formula  symmetry  case  method  remark  result
(10-10)-oriented Sn3PtRu2Mg3 surface  P-62m, #189  19.4-Å-thick slab  HSE03  doubtful  N(E) within ~0.2 eV of EF 0.367 states/eV per atom
AlCuCoIr  F-43m, #216  -  HSE03  -  N(E) within ~0.2 eV of EF 0.314 states/eV per atom; spin polarization around the Fermi energy -22.71 %; maximum atom-resolved spin moment 1.813 μB
InCuAu2  I4/mmm, #139  -  r2SCAN  -  N(E) within ~0.2 eV of EF 0.265 states/eV per atom; mean Fermi velocity ⟨vF⟩ 13.94 10⁵ m/s
Zn2Rh4Sr3  -  thin film exposing the (001) face, approximately 8 Å thick, indexed in the ordered unit cell, with Pd on the outermost Rh sites  MS0  doubtful  N(E) within ~0.2 eV of EF 0.683 states/eV per atom
(001)-oriented Co8Mo surface  I4/mmm, #139  5.2-Å-thick slab  r2SCAN  doubtful  N(E) within ~0.2 eV of EF 0.811 states/eV per atom; spin polarization around the Fermi energy -14.78 %; maximum atom-resolved spin moment 1.930 μB
NiSeS  R-3m, #166  atomically thin sheet, layer count 1  r2SCAN+rVV10  -  N(E) within ~0.2 eV of EF 0.418 states/eV per atom
(100)-oriented Ga2AuPt2 surface  P4/mbm, #127  3.7-Å-thick slab  MS-B86bl  -  N(E) within ~0.2 eV of EF 0.428 states/eV per atom
(11-20)-oriented NiCaSi2 surface  P63/mmc, #194  5.8-Å-thick slab  r2SCAN+rVV10  doubtful  N(E) within ~0.2 eV of EF 0.587 states/eV per atom
HfZr2Ru3  P-3m1  (10-10) surface, 11.8 Å film  PBEsol  -  N(E) within ~0.2 eV of EF 0.489 states/eV per atom
(11-20)-oriented NiLaSi2 surface  R-3m, #166  5.9-Å-thick slab  PBEsol  doubtful  N(E) within ~0.2 eV of EF 0.512 states/eV per atom
Ti2GaN  R3m  (11-20) surface, 4.4 Å film  r2SCAN  -  N(E) within ~0.2 eV of EF 0.463 states/eV per atom
(110)-oriented Hf2Sc2N3 surface  C2/m, #12  9.1-Å-thick slab  r2SCAN  -  N(E) within ~0.2 eV of EF 0.553 states/eV per atom
(001)-oriented Cu3Ag4 surface  C2/m, #12  22.6-Å-thick slab  PBEsol  -  N(E) within ~0.2 eV of EF 0.302 states/eV per atom
RhZn2Ga  P63/mmc  -  HSE06  -  N(E) within ~0.2 eV of EF 0.369 states/eV per atom
(001)-oriented Mo5WTa6 surface  Immm, #71  20.3-Å-thick slab  rev-vdW-DF2  -  N(E) within ~0.2 eV of EF 0.751 states/eV per atom
(10-10)-oriented Pt2MgSrSi2 surface  P-3m1, #164  11.0-Å-thick slab  r2SCAN  doubtful  N(E) within ~0.2 eV of EF 0.465 states/eV per atom
Nb2CSe2  P-3m1, #164  atomically thin sheet, layer count 1  HSE06+D3(BJ)  -  N(E) within ~0.2 eV of EF 0.167 states/eV per atom
(010)-oriented ordered Hf0.5Zr0.5N surface  C2/m, #12  7.9-Å-thick slab  PBEsol  -  N(E) within ~0.2 eV of EF 0.582 states/eV per atom
(010)-oriented In2Mg5Sr surface  Immm, #71  4.3-Å-thick slab  r2SCAN  doubtful  N(E) within ~0.2 eV of EF 0.672 states/eV per atom
(0001)-oriented Sn2V surface  P6422, #181  7.3-Å-thick slab  PBEsol  -  N(E) within ~0.2 eV of EF 1.163 states/eV per atom; spin polarization around the Fermi energy 38.26 %; maximum atom-resolved spin moment 2.159 μB
(100)-oriented PtRh2V surface  Ama2, #40  6.5-Å-thick slab  r2SCAN+SOC  -  N(E) within ~0.2 eV of EF 1.242 states/eV per atom
V2TiSi6  C222, #21  -  PBEsol  -  N(E) within ~0.2 eV of EF 0.335 states/eV per atom; G_VRH 148.0 GPa; polycrystalline Young's modulus (Hill) 346.8 GPa; Poisson's ratio (Hill) 0.171; vL (polycrystal) 9.047 km/s; shear sound speed (polycrystalline) 5.697 km/s
PdY2Ge2  P4/mbm, #127  -  HSE06  -  N(E) within ~0.2 eV of EF 0.464 states/eV per atom
(110)-oriented Al2NiNb surface  P4/mmm, #123  8.0-Å-thick slab  r2SCAN  -  N(E) within ~0.2 eV of EF 0.504 states/eV per atom
MoCoGa  I4mm  (110) surface, 13.7 Å film  vdW-DF2  -  N(E) within ~0.2 eV of EF 0.847 states/eV per atom; spin polarization around the Fermi energy 19.91 %; maximum atom-resolved spin moment 0.492 μB
FeAuZn  P4/nmm  (001) surface, 9.5 Å film  PBEsol  -  N(E) within ~0.2 eV of EF 0.699 states/eV per atom; spin polarization around the Fermi energy -31.30 %; maximum atom-resolved spin moment 2.229 μB
BaLa2Pt  R-3m  (11-20) surface, 6.3 Å film  PBEsol  -  N(E) within ~0.2 eV of EF 1.849 states/eV per atom
(100)-oriented Au5MgSr surface  I-4m2, #119  14.3-Å-thick slab  vdW-DF-cx  -  N(E) within ~0.2 eV of EF 0.299 states/eV per atom
NiMn3  I4/mmm, #139  -  PBEsol+SOC  doubtful  N(E) within ~0.2 eV of EF 1.115 states/eV per atom; maximum atom-resolved spin moment 1.467 μB; highest atom-resolved orbital moment mL in absolute value 0.012 μB
RuLaNAs  P4/nmm, #129  -  HSE06  -  N(E) within ~0.2 eV of EF 0.237 states/eV per atom
(110)-oriented CuNi8 surface  I4/mmm, #139  15.6-Å-thick slab  PBEsol  -  N(E) within ~0.2 eV of EF 1.692 states/eV per atom; spin polarization around the Fermi energy -78.26 %; maximum atom-resolved spin moment 0.729 μB
Sc2ZrNiAu2Al3  -  (010) film, about 12 Å thick ({10-10} on the underlying hexagonal axes)  r2SCAN  -  N(E) within ~0.2 eV of EF 0.627 states/eV per atom